Calculated properties

With MACE-MPA-0 (machine-learned potential), we obtain for AgZn in P4/mmm (started as Cmmm) (remark: doubtful) a Hill-averaged shear modulus GH of 19.88 GPa, an E_Hill of 55.44 GPa, an elastic stiffness c11 of 92.99 GPa, an elastic stiffness c12 of 84.50 GPa, an elastic stiffness c44 of 47.83 GPa and a VRH Poisson's ratio of 0.394.

With SevenNet-0+D3(BJ) (machine-learned potential), we obtain for MgZnSe2 in Pmn21 a Hill-averaged shear modulus GH of 18.56 GPa and an E_Hill of 50.02 GPa.

With PBE+D3(BJ), we obtain for NbF5 in I4/m (on the lattice of BiF5) a Hill-averaged shear modulus GH of 10.89 GPa, an E_Hill of 24.56 GPa, an elastic stiffness c11 of 9.69 GPa, an elastic stiffness c12 of 5.05 GPa and an elastic stiffness c13 of -3.23 GPa.

Calculations on Ga4N3P in P-43m with DFT-PBEsol (remark: doubtful) yield a Hill-averaged shear modulus GH of 77.01 GPa, an E_Hill of 196.6 GPa, an elastic stiffness c11 of 213.9 GPa, an elastic stiffness c12 of 112.7 GPa, an elastic stiffness c44 of 102.1 GPa and a VRH Poisson's ratio of 0.276.

Calculations on InGaAsSb in Pmm2 with DFT-PBEsol yield a Hill-averaged shear modulus GH of 27.62 GPa, an E_Hill of 70.56 GPa, a VRH Poisson's ratio of 0.278, an empirically predicted hardness HV of 4.170 GPa, a longitudinal wave velocity of the polycrystalline aggregate of 4.012 km/s and a polycrystalline transverse sound velocity of 2.226 km/s.

Calculations on V2W in Fd-3m (using the TaV2 cell parameters) with PET-OMAD-S (machine-learned potential) yield a Hill-averaged shear modulus GH of 69.76 GPa, an E_Hill of 186.0 GPa, an elastic stiffness c11 of 291.1 GPa, an elastic stiffness c12 of 133.4 GPa, an elastic stiffness c44 of 64.26 GPa and a VRH Poisson's ratio of 0.333.

Calculations on CuFeNiPd in Pmm2 with EAM (force field) yield a Hill-averaged shear modulus GH of 41.75 GPa, an E_Hill of 114.0 GPa, a VRH Poisson's ratio of 0.365, a longitudinal wave velocity of the polycrystalline aggregate of 4.564 km/s, a polycrystalline transverse sound velocity of 2.102 km/s and a Debye temperature ΘD from the average sound velocity of 303.8 K.

Calculations on InSb-I with DFT-PBE yield a Hill-averaged shear modulus GH of 19.49 GPa, an E_Hill of 49.68 GPa, an elastic stiffness c11 of 54.17 GPa, an elastic stiffness c12 of 27.97 GPa and an elastic stiffness c44 of 25.44 GPa. Measurements on it find a shear modulus of 23 GPa (isotropic average), a Young's modulus of 61.9 GPa (zincblende, isotropic polycrystal average), a C11 of 67 GPa (single crystal, 298 K), a C12 of 37.35 GPa (zincblende, 298 K) and a C44 of 30.2 GPa (cubic ZnS structure).

With PET-OMAD-S (machine-learned potential), we obtain for L12 PdCu3 in Pm-3m a Hill-averaged shear modulus GH of 55.69 GPa, an E_Hill of 150.2 GPa, an elastic stiffness c11 of 203.0 GPa, an elastic stiffness c12 of 145.9 GPa, an elastic stiffness c44 of 86.85 GPa and a VRH Poisson's ratio of 0.348.

With PET-MAD-S 1.6 (machine-learned potential), we obtain for SnGe5N8 in I-4 a Hill-averaged shear modulus GH of 93.83 GPa, an E_Hill of 241.2 GPa, an elastic stiffness c11 of 262.3 GPa, an elastic stiffness c12 of 152.7 GPa, an elastic stiffness c13 of 151.5 GPa and an elastic stiffness c33 of 248.6 GPa.

Calculations on ordered Hg0.5Zn0.5Se in R3m with Stillinger-Weber (force field) yield a Hill-averaged shear modulus GH of 22.46 GPa, an E_Hill of 59.78 GPa, an elastic stiffness c11 of 100.6 GPa, an elastic stiffness c12 of 46.99 GPa, an elastic stiffness c13 of 38.58 GPa and an elastic stiffness c33 of 84.54 GPa.

With MACE-MPA-0 (machine-learned potential), we obtain for Ge3N8Si2Sn in Pm a Hill-averaged shear modulus GH of 66.81 GPa, an E_Hill of 176.3 GPa, a VRH Poisson's ratio of 0.319, an empirically predicted hardness HV of 10.09 GPa, a longitudinal wave velocity of the polycrystalline aggregate of 7.280 km/s and a polycrystalline transverse sound velocity of 3.750 km/s.

With DFT-PBE, we obtain for Sr2TiPbO6 in P4/mmm a Hill-averaged shear modulus GH of 75.71 GPa, an E_Hill of 190.9 GPa, an elastic stiffness c11 of 253.1 GPa, an elastic stiffness c12 of 76.02 GPa and an elastic stiffness c13 of 72.18 GPa.

Calculations on ordered NbAs0.25P0.75 in Cm with PET-OMAD-S (machine-learned potential) yield a Hill-averaged shear modulus GH of 88.64 GPa, an E_Hill of 226.9 GPa, an ω_max(Γ) of the simulation cell of 378.4 cm^-1 and an energy difference ΔE with respect to the Pmm2 ordered configuration of 5.900 meV atom⁻¹.

Calculations on ordered Zr0.5Ti0.5S2 in P-3m1 with optB88-vdW yield a Hill-averaged shear modulus GH of 27.61 GPa, an E_Hill of 67.82 GPa, an elastic stiffness c11 of 140.9 GPa, an elastic stiffness c12 of 29.66 GPa and an elastic stiffness c13 of 11.77 GPa.

Calculations on Al2B3Sb5 in R3m with PET-OMat-S (machine-learned potential) yield a Hill-averaged shear modulus GH of 36.44 GPa, an E_Hill of 92.35 GPa, an elastic stiffness c11 of 110.3 GPa, an elastic stiffness c12 of 29.34 GPa, an elastic stiffness c13 of 43.24 GPa and an elastic stiffness c33 of 155.2 GPa.

Calculations on AlP in F-43m (using the AlAs cell parameters) with MACE-MPA-0+D3(BJ) (machine-learned potential) yield a Hill-averaged shear modulus GH of 44.78 GPa, an E_Hill of 108.6 GPa, an elastic stiffness c11 of 106.0 GPa, an elastic stiffness c12 of 41.66 GPa, an elastic stiffness c44 of 55.90 GPa and a VRH Poisson's ratio of 0.213.

Calculations on CoTi2P2Cl2 in Cm with PET-OMat-S (machine-learned potential) yield a Hill-averaged shear modulus GH of 23.70 GPa, an E_Hill of 57.94 GPa, a VRH Poisson's ratio of 0.222, a longitudinal wave velocity of the polycrystalline aggregate of 4.270 km/s, a polycrystalline transverse sound velocity of 2.552 km/s and a Debye temperature ΘD from the average sound velocity of 316.6 K.

With SevenNet-0 (machine-learned potential), we obtain for NbW2 in I4/mmm a Hill-averaged shear modulus GH of 38.63 GPa, an E_Hill of 110.4 GPa, an elastic stiffness c11 of 319.0 GPa, an elastic stiffness c12 of 250.3 GPa, an elastic stiffness c13 of 223.3 GPa and an elastic stiffness c33 of 296.2 GPa.

Calculations on C2Lu2O7 in C2/m with SevenNet-l3i5 (machine-learned potential) (remark: doubtful: the cell is unstable against strain in DFT) yield a Hill-averaged shear modulus GH of 56.13 GPa, an E_Hill of 153.1 GPa, a VRH Poisson's ratio of 0.363, a longitudinal wave velocity of the polycrystalline aggregate of 6.133 km/s, a polycrystalline transverse sound velocity of 2.840 km/s and a Debye temperature ΘD from the average sound velocity of 434.4 K.

Calculations on Ru4GeSi3 in R3 with PET-MAD-S 1.6 (machine-learned potential) yield a Hill-averaged shear modulus GH of 69.37 GPa, an E_Hill of 181.6 GPa, an elastic stiffness c11 of 265.6 GPa, an elastic stiffness c12 of 111.3 GPa, an elastic stiffness c13 of 98.51 GPa and an elastic stiffness c33 of 278.8 GPa.

Calculations on Cd2S3SeZn2 in P3m1 with PET-OMAD-S (machine-learned potential) yield a Hill-averaged shear modulus GH of 22.42 GPa, an E_Hill of 60.21 GPa, an elastic stiffness c11 of 92.66 GPa, an elastic stiffness c12 of 50.00 GPa, an elastic stiffness c13 of 43.38 GPa and an elastic stiffness c33 of 115.8 GPa.

Calculations on ordered W0.25Mo0.75N in P-6m2 with PET-MAD-S 1.6 (machine-learned potential) yield a Hill-averaged shear modulus GH of 158.2 GPa, an E_Hill of 398.3 GPa, an elastic stiffness c11 of 458.8 GPa, an elastic stiffness c12 of 196.8 GPa, an elastic stiffness c13 of 154.0 GPa and an elastic stiffness c33 of 549.7 GPa.

Calculations on ordered Cd0.25Mg0.75O in P3m1 with PET-OMat-S (machine-learned potential) yield a Hill-averaged shear modulus GH of 39.74 GPa, an E_Hill of 105.9 GPa, an elastic stiffness c11 of 157.1 GPa, an elastic stiffness c12 of 76.29 GPa, an elastic stiffness c13 of 79.77 GPa and an elastic stiffness c33 of 163.3 GPa.